Calculated properties

Task: estimate the r2SCAN result for Cd₂ScPaO₆ (R3, No. 146).
Answer: electrons per atom (filled shells, Pa 5f) 1.5, band centre from the valence band top (filled shells, Pa 5f) -1.53 eV, electrons per atom (filled shells, O 2p) 4.9 and band centre from the valence band top (filled shells, O 2p) -1.75 eV

Task: estimate the r2SCAN result for Ru3P2 (P-3m1).
Answer: electrons per atom (filled shells, Ru 4d) 7.4, band centre from the Fermi level (filled shells, Ru 4d) -2.71 eV, electrons per atom (filled shells, P 3p) 3.2 and band centre from the Fermi level (filled shells, P 3p) -5.34 eV

Q: What does r²SCAN+U give for Ba3CoSb2O9 (P63/mmc)?
A: The electrons per atom (filled shells, Ba 5p) is 5.9, the band centre from the valence band top (filled shells, Ba 5p) is -11.20 eV, the electrons per atom (filled shells, Co 3d) is 7.1, the band centre from the valence band top (filled shells, Co 3d) is -2.45 eV, the electrons per atom (filled shells, Sb 5s) is 0.7 and the band centre from the valence band top (filled shells, Sb 5s) is -8.25 eV.

Q: What does r2SCAN give for TlAgHfS₃ (P2₁/m, No. 11)?
A: The electrons per atom (filled shells, Tl 6s) is 1.9, the band centre from the valence band top (filled shells, Tl 6s) is -4.60 eV, the electrons per atom (filled shells, Tl 6p) is 0.9, the electrons per atom (filled shells, Ag 4d) is 9.7, the band centre from the valence band top (filled shells, Ag 4d) is -4.03 eV and the electrons per atom (filled shells, Hf 5d) is 2.6.

Task: estimate the r2SCAN result for PuMnBe2H8 (P-31m).
Answer: electrons per atom (filled shells, Pu 6d) 1.9, band centre from the valence band top (filled shells, Pu 6d) -4.26 eV, electrons per atom (filled shells, Pu 5f) 5.3, band centre from the valence band top (filled shells, Pu 5f) -1.17 eV, electrons per atom (filled shells, Mn 3d) 6.3 and band centre from the valence band top (filled shells, Mn 3d) -2.10 eV

Q: What does r²SCAN+rVV10 give for Rb₃OCl (Pnma, No. 62)?
A: The electrons per atom (filled shells, Rb 4p) is 6.0, the band centre from the valence band top (filled shells, Rb 4p) is -11.18 eV, the electrons per atom (filled shells, O 2p) is 5.4, the band centre from the valence band top (filled shells, O 2p) is -0.22 eV, the electrons per atom (filled shells, Cl 3p) is 5.8 and the band centre from the valence band top (filled shells, Cl 3p) is -4.08 eV.

Task: estimate the r²SCAN+rVV10 result for Cs2HgSe2 (Pbam).
Answer: electrons per atom (filled shells, Cs 5p) 6.0, band centre from the valence band top (filled shells, Cs 5p) -7.99 eV, electrons per atom (filled shells, Hg 5d) 9.9, band centre from the valence band top (filled shells, Hg 5d) -6.59 eV, electrons per atom (filled shells, Se 4p) 5.1 and band centre from the valence band top (filled shells, Se 4p) -0.96 eV

Q: What does r2SCAN give for V12Ga3Ge (Pmmm)?
A: The electrons per atom (filled shells, Ge 4s) is 1.3, the band centre from the Fermi level (filled shells, Ge 4s) is -9.64 eV, the electrons per atom (filled shells, Ge 4p) is 3.2 and the band centre from the Fermi level (filled shells, Ge 4p) is -3.66 eV.

Q: What does r2SCAN give for BaY₂Ag₃ (P4/mmm, No. 123)?
A: The electrons per atom (filled shells, Ba 5p) is 6.0, the band centre from the Fermi level (filled shells, Ba 5p) is -14.25 eV, the electrons per atom (filled shells, Y 4d) is 2.2, the band centre from the Fermi level (filled shells, Y 4d) is -1.86 eV, the electrons per atom (filled shells, Ag 4d) is 9.8 and the band centre from the Fermi level (filled shells, Ag 4d) is -5.13 eV.

Task: estimate the r²SCAN+rVV10 result for C₇H₇ClCoN₂O₄ (C2/c, No. 15).
Answer: electrons per atom (filled shells, N 2p) 2.7, band centre from the valence band top (filled shells, N 2p) -6.93 eV, electrons per atom (filled shells, H 1s) 0.6, band centre from the valence band top (filled shells, H 1s) -7.46 eV, electrons per atom (filled shells, Cl 3p) 5.7 and band centre from the valence band top (filled shells, Cl 3p) -2.37 eV

Task: estimate the r2SCAN result for Hf₃Fe₂Zn₃ (P6̄2m, No. 189).
Answer: electrons per atom (filled shells, Hf 5d) 3.4, band centre from the Fermi level (filled shells, Hf 5d) -2.32 eV, electrons per atom (filled shells, Fe 3d) 6.9, band centre from the Fermi level (filled shells, Fe 3d) -2.41 eV, electrons per atom (filled shells, Zn 3d) 9.9 and band centre from the Fermi level (filled shells, Zn 3d) -7.46 eV

Task: estimate the r2SCAN result for SrNbH₅ (Pnnm, No. 58).
Answer: electrons per atom (filled shells, Nb 4d) 4.4, band centre from the valence band top (filled shells, Nb 4d) -3.38 eV, electrons per atom (filled shells, H 1s) 1.3 and band centre from the valence band top (filled shells, H 1s) -4.92 eV